Computed values

Q: What does r2SCAN meta-GGA give for Sr$_{2}$RhGa$_{3}$ [P6$_{3}$/mmc]?
A: The imaginary part of the dielectric constant due to interband transitions at 0.5 eV is 54, the imaginary part of the dielectric constant due to interband transitions at 0.75 eV is 36, the imaginary part of the dielectric constant due to interband transitions at 1 eV is 28, the imaginary part of the dielectric constant due to interband transitions at 1.25 eV is 21, the imaginary part of the dielectric constant due to interband transitions at 1.5 eV is 20 and the imaginary part of the dielectric constant due to interband transitions at 2 eV is 15.

Task: estimate the r2SCAN meta-GGA result for Ba$_{2}$Pt$_{4}$Zn$_{3}$Ge [P-4m2].
Answer: Ba 5d partial density of states at the Fermi level per eV per Ba atom 0.59, Pt 5d partial density of states at the Fermi level per eV per Pt atom 0.39, Zn 3d partial density of states at the Fermi level per eV per Zn atom 0.008, Ge 4s partial density of states at the Fermi level per eV per Ge atom 0.032 and Ge 4p partial density of states at the Fermi level per eV per Ge atom 0.92

Task: estimate the r2SCAN meta-GGA result for Zr$_{2}$IrAl$_{3}$ [P6$_{3}$/mmc].
Answer: ΔH$_{f}$ -0.84 eV/atom

Task: estimate the r2SCAN meta-GGA result for LiBiCu$_{2}$F$_{8}$ [I422].
Answer: hull distance 29 meV per atom, cohesion energy 3.84 eV/atom, ρ$_{calc}$ 5.61 g/cc and formation energy E$_{f}$ calculated with spin–orbit coupling (SOC) -2.236 eV/atom

Q: What does r2SCAN meta-GGA give for BaRhPd2Ga4 [R-3m]?
A: The imaginary part of the dielectric constant due to interband transitions at 3 eV is 8.2 and the imaginary part of the dielectric constant due to interband transitions at 5 eV is 6.5.

Task: estimate the r2SCAN+rVV10 shifted to the HSE06 gap result for RbLaHgS$_{3}$ [Cmcm].
Answer: long-wavelength refractive index 2.27, electronic contribution to the dielectric constant 5.16, refractive index at a wavelength of 589 nm 2.40, birefringence Δn at long wavelengths 0.155, refractive-index anisotropy at 589 nm 0.177 and reciprocal dispersive power 11

Task: estimate the r2SCAN+rVV10 result for CuPt-ordered InSb$_{0.5}$As$_{0.5}$.
Answer: barycentre of the filled part of the Sb 5p band referenced to the Fermi energy -2.56 eV, As 4s electron count per atom (filled states) 1.5, barycentre of the filled part of the As 4s band referenced to the Fermi energy -11.02 eV, As 4p electron count per atom (filled states) 3.7 and barycentre of the filled part of the As 4p band referenced to the Fermi energy -2.95 eV

Task: estimate the r2SCAN+rVV10 result for ReIn2H5 [I4mm].
Answer: m$_{e}$* (∥ ab) 0.41 m_e and effective electron mass in the c direction 0.50 m_e